C on Si's site near the interface of nitrided SiO2 on 4H-SiC(11-20), 2.3 Å into the 4H-SiC from interface 2, at a site bonded to 3 C + 1 N
functional: HSE06
remark: one site in one model; one charge is only metastable; this method missed its lab check; includes rebonding
vertical level above valence band of 4H-SiC (charge +1 to 0): 1.55 eV
relaxation energy after the vertical transition (charge +1 to 0): 1.90 eV
mass-weighted displacement ΔQ between the charge states (+1/0): 3.3 amu^½ Å